First-principles data

At the HSE06 hybrid DFT level, hafnium on the aluminum site adjacent to zinc on the aluminum site in wurtzite AlN (charge +1, spin 1/2, about Cs symmetry, nucleus: Al with 4 N at 1.87 to 1.90 Å, 1.9 Å from the atom with the most spin) (remark: the isotropic part lacks core polarization) shows an isotropic component of the aluminum-27 hyperfine interaction of -24.7 MHz and a ²⁷Al dipolar hyperfine coupling b (A∥ = a_iso + 2b) of 1.09 MHz.
According to HSE06 hybrid DFT, F on O's site next to F on O's site in alpha-Al2O3 (R-3c) (charge -1, spin 1/2, about C1 symmetry, nucleus: Al with 1 F at 1.89 Å and 2 O at 1.89 to 1.93 Å, with the most spin) (remark: this charge is never the stable one; the isotropic part lacks core polarization) has an isotropic component of the aluminum-27 hyperfine interaction of 3.07 MHz and a ²⁷Al dipolar hyperfine coupling b (A∥ = a_iso + 2b) of 34.0 MHz.